First-principles data

RuF5* → RuF4* + F* reaction on CH3-precovered (7.2 CH3/nm²) RuSi(110) of CsCl type with Ru/Si termination, 0.97 nm² cell
functional: rev-vdW-DF2
remark: the saddle has no imaginary mode on a rigid slab; the surface itself rearranges; the layer rearranges into a higher form than its reference, and a lower one may exist; the saddle is mainly another motion than the bond's breaking
transition-state Ru–F bond length for the bond being broken: 2.30 angstrom
q_Bader(ads) at the TS: -2.26 e
zero-point energy correction to the forward activation energy: -0.05 eV